Simulation summary

crystal & symmetry & case & method & remark & result \\
\hline
amorphous SiOₓ with x = 1.75 (modelled as Si40O70) & - & reaction Si-Si + HBr → Si-Br + H-Si of one molecule with one Si-Si bond, at one 2.37 Å bond picked for a low transition state, with the attacked Si bonded to 3 O and 1 Si, and the leaving Si to 3 O and 1 Si at angles of 107°, 110° and 112° to the bond & r²SCAN+rVV10 & barely checked against measurements; the glass is a bond-switching model; other bonds change too; probably about 0.2 eV too low, to judge by coupled cluster on molecules & reaction barrier measured from the free molecule and the empty glass 0.90 eV; reaction barrier measured from the molecule's most stable state beside the bond 1.08 eV \\
clean CoSi$_{2}$(111) surface with Si–Co–Si trilayer termination & - & Cl atom (bonded to Si of the surface) of reacted WCl6 (split into Cl5W (on Co and Si) and Cl (on Si)), adsorbed at an areal density of 0.91/nm² & PBEsol ΔSCF on r²SCAN+rVV10 geometries & not checked against measurements; other products may be lower & ΔBE(Cl 2p3/2) vs. Cl bonded to W in WCl$_{6}$(g) (adsorbate-free surface work function Φ added) -2.14 eV \\
oxygen interstitial near the heterointerface of an amorphous Al$_{2}$O$_{3}$ film on amorphous InGaZn$_{4}$O$_{7}$ & - & 5.1 Å into the amorphous Al2O3 from interface 1, bonded to 3 Al at charge 0, bonded to 3 Al at charge -2, Fermi level at the VBM of amorphous InGaZn4O7, against O2 molecules & hybrid DFT (HSE06) & one site in one model; the defect moves or rebonds away from this site; not checked against measurements & formation energy of the 0 charge state 1.29 eV; formation energy of the -1 charge state 3.18 eV \\
O at an interstitial site in amorphous In-Zn oxide (In:Zn = 2:1 at. ratio) & - & at a site where it rests at charge 0 as a peroxide ion, with O bonded to In at 2.16 Å, In at 2.36 Å, In at 2.43 Å, In at 2.57 Å, and O bonded to In at 2.20 Å, In at 2.31 Å & hybrid DFT (HSE06) & a learned potential made the glass; not checked against measurements, and a related check on crystals missed; one site in one model; includes a lasting rearrangement of the glass & (2−/0) charge transition level above the VBM 1.29 eV \\
amorphous indium-zinc oxide (1:1 In:Zn) & - & 90 O atoms, no defects, quench #6 & DFT (r2SCAN) & such values missed their lab check; a learned potential made the glass & mean abs(C_Q) of O-17 over all sites 2.64 MHz; mean absolute ¹⁷O quadrupolar coupling constant C_Q over the 15 sites coordinated by 3 metal atoms 4.09 MHz; mean absolute ¹⁷O quadrupolar coupling constant C_Q over the 72 sites coordinated by 4 metal atoms 2.41 MHz; mean absolute ¹⁷O quadrupolar coupling constant C_Q over the 3 sites coordinated by 5 metal atoms 0.94 MHz \\
2H-AlN & - & substitutional Zn on the Al site next to substitutional Hf on the Al site ($\mathrm{Zn_{Al}}$–$\mathrm{Hf_{Al}}$), charge +1, spin 1/2, about Cs symmetry, nucleus: N with 3 Al at 1.85 to 1.88 Å and 1 Zn at 1.96 Å, 3.31 Å from the atom with the most spin, mean of 2 alike & hybrid DFT (HSE06) & - & isotropic hyperfine parameter A$_{iso}$ of ¹⁴N 2.38 MHz; dipolar hyperfine coupling T of ¹⁴N (A∥ = A$_{iso}$ + 2T) 3.13 MHz; ¹⁴N NQCC 1.07 MHz; asymmetry parameter η 0.39; atomic spin population (Voronoi partitioning) 0.057 electrons; s contribution to the site's PAW-sphere spin magnetisation 0.002 electrons \\
SiH$_{2}$I$_{2}$* → SiHI$_{2}$* + H* elementary reaction on Si-terminated MnP-type RhSi ((011) facet, axes b < a < c) with an Cl precoverage of 8.8 per nm² & - & A = 1.58 nm² & harmonic transition-state theory on RPBE//rev-vdW-DF2 & any barrier to entering the layer is left out; no saddle, and the path may rise further & log10(s$_{r}$) at 300 °C, with s$_{r}$ the reactive sticking coefficient without blocking by the layer -22.0 \\
otherwise H-covered Si(110) & - & band of the rock of GeH3 bonded to Si (mixed with the motion of the slab's own bonds; 4 modes per cell) at the reacting site after the step Ge2H6(g) → GeH3* + GeH3* (at two top atoms that face each other across a trough (bare Si and bare Si)), 1.3 nm² cell & r²SCAN+rVV10 & the product may have lower forms; less sure, as it couples to atoms that were held & intensity-weighted harmonic frequency ΣI_iω_i/ΣI_i 482 cm-1; harmonic freq. (deuterated, H → D) 390 cm-1 \\
alpha-quartz SiO$_{2}$ & P3$_{2}$21 & K at an interstitial site next to substitutional C on the O site ($\mathrm{K_{i}}$–$\mathrm{C_{O}}$), total spin moment of 0 μB in the +3 charge state and 1 μB in the +2 charge state & DD-r²SCAN & it has rearranged away from the named sites; the same atoms are lower as another defect; the pair isn't bound at some charges; an unsure charge correction; one vibration describes it poorly; such barriers missed their lab check, and real ones can be far lower & classical activation energy for hole capture at charge +2, from the CC diagram 0.00 eV; hole capture barrier from Marcus theory (initial charge state +2) 0.00 eV \\
clean GaAs(001) with the β2(2×4) reconstruction & - & reaction Sb(CH3)3(g) → Sb(CH3)2* + CH3* (dissociative adsorption; Sb(CH3)2 goes to the As atom and CH3 to the Ga atom) at a threefold atom at the trench's edge and the dimer atom that it bears (bare Ga and bare As), surface supercell of 2.55 nm² & rev-vdW-DF2//r²SCAN+rVV10 & r2SCAN+rVV10 missed its lab check on barriers; a higher saddle may lie on the way; a lower path may exist & E$_{a}$ from the adsorbed state 1.65 eV; ΔE‡ measured from the infinitely separated reactants 0.67 eV; E$_{a}$,rev 1.83 eV \\
a free-standing (001) film of 6 cation layers cut from polar orthorhombic (Pca21) ZrO2 & - & polar axis c, 1×2 cell, with 2 × (OH⁻ added on the positive face and H⁺ added on the negative face), doped with 1 Sn for Zr per 53 Å² cell, dopants in the outermost cation layer at the polarization's positive face & r²SCAN+rVV10 & not checked against measurements & solution energy (taking up rutile SnO2 and giving off monoclinic ZrO2) -0.086 eV per Sn \\
Ge-I & - & substitutional Ru dopant ($\mathrm{Ru_{Ge}}$), at the measured lattice, charge -1, spin 1/2, about C3v symmetry, nucleus: Ge with 1 Ru at 2.37 Å and 3 Ge at 2.45 Å, 2.37 Å from the atom with the most spin & hybrid DFT (HSE06) & sensitive to the k-mesh; rough, as it's sensitive to the k-mesh; the isotropic part lacks core polarization & germanium-73 hyperfine tensor eigenvalue closest to zero -43.4 MHz; ⁷³Ge hyperfine principal value A$_{2}$ (ordered by magnitude) -43.4 MHz; largest-magnitude principal value of the ⁷³Ge hyperfine tensor -49.7 MHz \\
bare Al(111) & - & ordered monolayer of the sulfonic acid C10H5F17O3S (R-SO3H → RSO3* + ½ H2, R = 1H,1H,2H,2H-perfluorodecyl), 3.63 molecules per nm², 1 per cell & optB88-vdW on rev-vdW-DF2 geometries & not checked against measurements; a thicker slab binds a little more weakly & average reaction energy per adsorbate (uncoated surface and gas as reference, negative = favourable) -3.50 eV \\
In(OH)$_{2}$(H$_{2}$O)-OGa(OH)$_{2}$(H$_{2}$O) cluster (model of an In-, Ga-, Zn- or Sn-based oxide such as IGZO or ITO) undergoing In-O bond cleavage by HF$_{2}$⁻ in aqueous solution & - & 1 M etchant, 3 more waters treated explicitly, bond from the metal to the incoming group forms first & PBE0-D3(BJ)/SMD//B3LYP-D4 & this method missed its lab check; includes the metal's uptake of water; the metal may hold too few waters; forms with a further bridge, which can be much lower, were left out & ΔG$_{PC}$ relative to isolated reactants (T = 25 °C) -48.0 kJ/mol \\
transition state for diffusion of C into the Si/Ti-terminated C54-TiSi2(131) surface & - & axes a < b < c, 1.4 C atoms/nm², between its most stable site up to 2.15 Å deep and that 2.15 to 4.3 Å deep & rev-vdW-DF2 & - & height h of C above the top atoms of the bare surface -2.60 Å; minimum C–Si interatomic distance 1.90 Å; minimum C–Ti interatomic distance 2.17 Å; q$_{Bader}$(C) -1.75 e \\
diamond(111), with one H on each top C atom, after adsorbing 13.7 H per nm² & - & removal of one surface atom as CH2(g), cell area 0.88 nm² & r²SCAN+rVV10 & not checked against measurements; a rebuilt layer, which a real surface needn't reach; an upper bound & removal energy at the easiest site found, with any ligands taken from the surface 6.48 eV \\
the reaction MoO2Cl2* + SiI3* → MoO2Cl* + SiClI3* on Si-terminated hexagonal MoSi2(10-11) & - & - & RPBE//rev-vdW-DF2 & the surface itself rearranges; an adsorbate has partly split; a lower path, on which other bonds change too, may exist & energy barrier measured from the isolated adsorbed reactants 1.61 eV \\
HfZrO4 & Pc & W on Hf's site next to interstitial H, polar orthorhombic phase, Hf and Zr in alternate (001) planes, charge -1, spin 1, about C1 symmetry, nucleus: W with 1 H at 1.70 Å and 6 O at 2.05 to 2.20 Å, part of the defect and with the most spin & PBEsol on HSE06 geometries & - & atomic spin population (Voronoi partitioning) 1.308 electrons \\
gas-phase dissociative electron attachment e⁻ + Si(OH)(OMe)3 → Si(OMe)3⁻ + OH & - & - & CCSD(T)//ωB97X-D3(BJ) & not checked against measurements & thermodynamic threshold energy at 0 K 4.51 eV \\
hydroxylated α-Al$_{2}$O$_{3}$(0001) surface with 15.3 bridging OH groups per nm² & - & band of the wag of CH2 bonded to two C (one mode per cell) at the reacting site after the step O-H* + Si(nPr)Cl3 → O-Si(nPr)Cl2* + HCl, simulation cell of 1.4 nm² & rev-vdW-DF2 & such values missed their lab check in r2SCAN+rVV10; the product may have lower forms & harmonic vibrational frequency 1330 cm-1 \\
AlH(CH$_{3}$)$_{2}$ adsorbate on the Al-terminated (100) surface of RuAl precovered with 3.1 C₅H₅ per nm² & - & A = 1.61 nm² & optB88-vdW//rev-vdW-DF2 & the same calculation in rev-vdW-DF2 missed its lab check on clean surfaces; an adsorbed state may be short-lived & adsorption energy, with more negative values meaning stronger binding -1.15 eV \\
hexagonal La$_{2}$O$_{3}$ & - & vacancy on the O sublattice next to substitutional Si on the La site ($\mathrm{V_{O}}$–$\mathrm{Si_{La}}$), charge 0, spin 1/2, on the O site with 4 La at a mean 2.39 Å, about Cs symmetry, nucleus: Si with 3 O at 1.71 to 1.74 Å, part of the defect, 3.96 Å from the atom with the most spin & hybrid DFT (HSE06) & this charge is never the stable one; the isotropic part lacks core polarization & isotropic HFCC of ²⁹Si -49.0 MHz; anisotropic part b of the silicon-29 hyperfine interaction (where A∥ = a + 2b) -2.25 MHz \\
Ru & P63/mmc & S migration by the interstitial mechanism & r²SCAN+rVV10 on rescaled r²SCAN geometries & not checked against measurements; the small cell strains the interstitial, raising its energy; the small cell strains the saddle, raising its energy & classical energy barrier to three-dimensional migration (no ZPE) 1.08 eV; activation energy for three-dimensional migration including r2SCAN zero-point energy 1.07 eV \\
amorphous gallium-zinc oxide (1:1 Ga:Zn) & - & O atom (bonded to 1 Ga and 3 Zn; 3.13 Å from the defect) at an O vacancy (charge 0; the missing O was bonded to 1 Ga and 3 Zn; nearest metals Zn at 1.5 Å, Zn at 1.6 Å, Zn at 1.9 Å, Ga at 1.9 Å and Zn at 3.7 Å) & LAK on r²SCAN geometries & such values missed their lab check; a learned potential made the glass & C_Q(¹⁷O) 1.27 MHz \\